{"formula": "BiRuO3", "sg": "#161", "xc": "GGA-PBE", "density of states within about 0.4 eV of the Fermi energy [states/eV per atom]": 0.605}
{"formula": "AuCu2AsS4", "sg": "#111", "xc": "RPBE", "density of states within about 0.4 eV of the Fermi energy [states/eV per atom]": 0.441}
{"formula": "GdTh2Fe9", "sg": "#160", "xc": "r²SCAN", "density of states within about 0.4 eV of the Fermi energy [states/eV per atom]": 0.781, "DOS spin polarization near EF [%]": -49.12, "maximum local spin moment [μ_B]": 6.490}
{"formula": "Sn2Si3C4Ge", "sg": "#156", "case": "B substitutional on C (next to 3 Si and 1 Sn), 1 out of 16", "xc": "PBE+D3", "density of states within about 0.4 eV of the Fermi energy [states/eV per atom]": 0.064}